Simulation summary

orthorhombic FeCo₄Pd₂Pt₃ in Pmm2
functional: PBEsol+DMFT
largest lasting moment of a d shell in the paramagnet: 2.706 μB
largest instantaneous moment of a d shell: 2.893 μB

NbRe2S3Se3 in P3m1
functional: PBEsol+DMFT
largest lasting moment of a d shell in the paramagnet: 0.226 μB
largest instantaneous moment of a d shell: 1.704 μB
mass enhancement of the quasiparticles: 1.049

monoclinic Na₃Mn₂BiO₆ in C2/m, at 5 GPa
functional: PBEsol+DMFT
largest lasting moment of a d shell in the paramagnet: 3.900 μB
largest instantaneous moment of a d shell: 3.971 μB

LaFeIrSi2 in F222, F222 order
functional: PBEsol+DMFT
largest lasting moment of a d shell in the paramagnet: 0.223 μB
largest instantaneous moment of a d shell: 1.707 μB
mass enhancement of the quasiparticles: 1.196

orthorhombic ScTi₂As in Cmcm
functional: PBEsol+DMFT
largest lasting moment of a d shell in the paramagnet: 0.285 μB
largest instantaneous moment of a d shell: 1.684 μB
mass enhancement of the quasiparticles: 1.203

monoclinic Ca₂CoNi₃ in C2/m, under uniaxial strain of +1.2% in the [010] direction
functional: PBEsol+DMFT
largest lasting moment of a d shell in the paramagnet: 0.664 μB
largest instantaneous moment of a d shell: 1.455 μB
mass enhancement of the quasiparticles: 1.911

rhombohedral MnIr₃O₈ in R3̄m, ε = +2% along [112̄0], all other strain components zero
functional: PBEsol+DMFT
largest lasting moment of a d shell in the paramagnet: 3.148 μB
largest instantaneous moment of a d shell: 3.330 μB

orthorhombic MnCoSi, under uniaxial strain of -1% in the [010] direction
functional: PBEsol+DMFT
largest lasting moment of a d shell in the paramagnet: 2.901 μB
largest instantaneous moment of a d shell: 3.204 μB

orthorhombic TaWMoCo₅ in Amm2
functional: PBEsol+DMFT
largest lasting moment of a d shell in the paramagnet: 0.334 μB
largest instantaneous moment of a d shell: 1.754 μB
mass enhancement of the quasiparticles: 1.436

orthorhombic V₄HgO₁₀ in Amm2, lattice parameters set to V₄ZnO₁₀ values
functional: PBEsol+DMFT
largest lasting moment of a d shell in the paramagnet: 0.984 μB
largest instantaneous moment of a d shell: 1.616 μB

cubic Li₂LaRuO₆ in Fm3̄m
functional: PBEsol+DMFT
largest lasting moment of a d shell in the paramagnet: 0.436 μB
largest instantaneous moment of a d shell: 1.751 μB
mass enhancement of the quasiparticles: 1.231

RhNi4 in I4/mmm, +1% biaxial strain in the (001) plane
functional: PBEsol+DMFT
largest lasting moment of a d shell in the paramagnet: 0.339 μB
largest instantaneous moment of a d shell: 1.266 μB
mass enhancement of the quasiparticles: 2.063